First-principles data

Q: What does PET-OMat-S (machine-learned potential) give for Al6Ni5 (Immm, No. 71) (remark: without LO-TO splitting)?
A: The highest Γ-point phonon frequency is 370 cm⁻¹.

Task: estimate the WC result for In3Sr (Pm-3m, No. 221) (remark: without LO-TO splitting).
Answer: highest Γ-point phonon frequency 141 cm⁻¹

Task: estimate the Stillinger-Weber (force field) result for Cd5ZnS3Se3 (P3m1) (remark: without LO-TO splitting).
Answer: highest Γ-point phonon frequency 408 cm⁻¹

Q: What does MACE-MPA-0 (machine-learned potential) give for CuNb (Pm-3m, No. 221) (remark: without LO-TO splitting)?
A: The highest Γ-point phonon frequency is 186 cm⁻¹.

Task: estimate the MACE-MPA-0 (machine-learned potential) result for Li7Pt (Fm-3m, No. 225) (remark: without LO-TO splitting).
Answer: highest Γ-point phonon frequency 419 cm⁻¹

Task: estimate the DFT-HSE06 result for Sc3SnN2 (P63/mmc) (remark: without LO-TO splitting).
Answer: highest Γ-point phonon frequency 548 cm⁻¹

Q: What does DFT-PBEsol give for alpha-Li6O6U (remark: without LO-TO splitting)?
A: The highest Γ-point phonon frequency is 708 cm⁻¹.

Q: What does PET-OMat-S (machine-learned potential) give for AsBi2Ga2In2Sb (C2, No. 5) (remark: without LO-TO splitting)?
A: The highest Γ-point phonon frequency is 203 cm⁻¹.

Q: What does SevenNet-l3i5 (machine-learned potential) give for Hf3O8Sc5 (R-3m, No. 166) (remark: without LO-TO splitting)?
A: The highest Γ-point phonon frequency is 475 cm⁻¹.

Task: estimate the rVV10 result for ordered SnS0.2Se1.8 (P3m1, No. 156) (remark: without LO-TO splitting).
Answer: highest Γ-point phonon frequency 279 cm⁻¹

Task: estimate the SevenNet-l3i5 (machine-learned potential) result for BaBi2Sc2Se7 (R32, No. 155) (remark: without LO-TO splitting).
Answer: highest Γ-point phonon frequency 305 cm⁻¹

Task: estimate the rVV10 result for C10H10Cl4N2Pt (C2/m, No. 12) (P = 6 GPa) (remark: without LO-TO splitting).
Answer: highest Γ-point phonon frequency 3198 cm⁻¹

Q: What does rVV10 give for CF4 (C2/c, No. 15) (remark: without LO-TO splitting)?
A: The highest Γ-point phonon frequency is 1207 cm⁻¹.

Task: estimate the DFT-PBEsol result for KSScSe (R3m, No. 160) (remark: without LO-TO splitting).
Answer: highest Γ-point phonon frequency 309 cm⁻¹

Q: What does SevenNet-l3i5 (machine-learned potential) give for Zr2NbWN4 (C2/m) (remark: without LO-TO splitting)?
A: The highest Γ-point phonon frequency is 460 cm⁻¹.

Q: What does PET-OMat-S (machine-learned potential) give for Ni4VY (F-43m, No. 216) (remark: not the ground state; without LO-TO splitting)?
A: The highest Γ-point phonon frequency is 319 cm⁻¹.

Task: estimate the DFT-PBEsol result for Y4CoPtPd (P2/m) (remark: without LO-TO splitting).
Answer: highest Γ-point phonon frequency 203 cm⁻¹

Task: estimate the DFT-PBEsol result for SeSnZn (P3m1, No. 156) (remark: without LO-TO splitting).
Answer: highest Γ-point phonon frequency 158 cm⁻¹

Task: estimate the DFT-PBEsol result for Nb2Ta2W3 (R-3m, No. 166) (remark: without LO-TO splitting).
Answer: highest Γ-point phonon frequency 234 cm⁻¹

Q: What does SevenNet-l3i5 (machine-learned potential) give for As2Ga2In3Sb3 (R3m, No. 160) (remark: without LO-TO splitting)?
A: The highest Γ-point phonon frequency is 194 cm⁻¹.

Task: estimate the PET-OMAD-S (machine-learned potential) result for ordered Ga0.5Al0.5Bi (Pmm2, No. 25) (remark: without LO-TO splitting).
Answer: highest Γ-point phonon frequency 297 cm⁻¹

Task: estimate the DFT-r2SCAN result for USb (P63/mmc) (started as wurtzite) (remark: doubtful; without LO-TO splitting).
Answer: highest Γ-point phonon frequency 144 cm⁻¹

Q: What does PET-MAD-S 1.6 (machine-learned potential) give for LiAgC2N2 (R-3m) (remark: without LO-TO splitting)?
A: The highest Γ-point phonon frequency is 2223 cm⁻¹.

Task: estimate the MACE-MPA-0 (machine-learned potential) result for Cu3Ni4W (I4/mmm, No. 139) (remark: without LO-TO splitting).
Answer: highest Γ-point phonon frequency 249 cm⁻¹

Q: What does DFT (LDA) give for AlCaCu2 (R-3m, No. 166) (remark: without LO-TO splitting)?
A: The highest Γ-point phonon frequency is 347 cm⁻¹.

Q: What does MACE-MPA-0 (machine-learned potential) give for C4Mo2TaW (P3m1, No. 156) (remark: without LO-TO splitting)?
A: The highest Γ-point phonon frequency is 597 cm⁻¹.

Q: What does MACE-MPA-0 (machine-learned potential) give for Mo5Ni (C2/m, No. 12) (remark: without LO-TO splitting)?
A: The highest Γ-point phonon frequency is 181 cm⁻¹.

Task: estimate the MACE-MPA-0 (machine-learned potential) result for Pb7Pt3 (Im-3m, No. 229) (remark: without LO-TO splitting).
Answer: highest Γ-point phonon frequency 121 cm⁻¹

Q: What does MACE-MPA-0 (machine-learned potential) give for Pb5HgSe3Te3 (P3m1) (remark: without LO-TO splitting)?
A: The highest Γ-point phonon frequency is 153 cm⁻¹.

Task: estimate the SevenNet-0 (machine-learned potential) result for AlCo8Fe4Si3 (Pm-3m, No. 221) (remark: without LO-TO splitting).
Answer: highest Γ-point phonon frequency 361 cm⁻¹

Q: What does DFT-PBEsol give for MnPd6Ti (P4/mmm, No. 123) (remark: without LO-TO splitting)?
A: The highest Γ-point phonon frequency is 225 cm⁻¹.

Q: What does EAM (force field) give for Ta7Ni6 (R-3m) (remark: without LO-TO splitting)?
A: The highest Γ-point phonon frequency is 337 cm⁻¹.